Simulation summary

We ran DFT (PBEsol) on Ag3 Cs2 (Immm, #71) and found that its compression modulus is 23 GPa.
When the (01-12) surface plane of O15 Sr5 Ta4 (P-3m1, #164) is calculated with r2SCAN+rVV10, the E_surf is 1.36 J/m^2.
When LiSb3Te2 (P-3m1) is calculated with r2SCAN+rVV10, the atomic volume is 28.4 A^3/atom.
We ran DFT (r2SCAN) on the (102) surface plane of Er1 Li5 O4 (P2/c, #13) and found that its E_surf is 0.76 J/m^2.
We ran r2SCAN+U on K2 Ni1 O2 (Immm, #71) and found that its formation energy from the elements is -1.26 eV/atom.
We ran DFT (r2SCAN) on Fe2 S4 Sn1 (P-42m, #111) and found that its atomic volume is 22.2 A^3/atom.
We ran DFT (r2SCAN) on LiAgGa2S4 (Pmn21) and found that its net spin moment is 0.00 μB per atom.
We ran r2SCAN+rVV10 on Ag1 Hg1 Zn1 (I4mm, #107) and found that its net spin moment is 0.00 μB per atom.
When Cd1 Mg2 Sb2 (P42/nmc, #137) (temperature: 300) is calculated with Boltzmann equation in PET-MAD, on a structure that the potential relaxed and DFT didn't, the orientationally averaged κph at T = 300 K from the BTE with MLIP force constants is 1.00 W/m-K, the lattice thermal conductivity along the most conductive direction at 300 K from the Boltzmann transport equation with a machine-learned potential is 1.08 W/m-K, the smallest principal value of the MLIP-based BTE lattice thermal conductivity tensor at 300 K is 0.84 W/m-K, the max-to-min anisotropy ratio of the phonon thermal conductivity at 300 K from BTE calculations with a machine-learned force field is 1.28, the Tr(κL)/3 of the isotope-pure crystal at 300 K from the phonon Boltzmann equation with an ML interatomic potential is 1.00 W/m-K and the mean frequency-normalised phonon linewidth at 300 K from MLIP-based Boltzmann transport is 3.60 %.
When the (110) surface of GeO (P212121) is calculated with DFT (r2SCAN), the E_surf is 0.30 J/m^2.
We ran hybrid DFT (HSE06) on Mn2AsF (I212121) and found that its calculated band gap Eg is 0.53 eV.
When Al1 Zn3 (P-6m2, #187) is calculated with DFT (r2SCAN), the net spin moment is 0.00 μB per atom.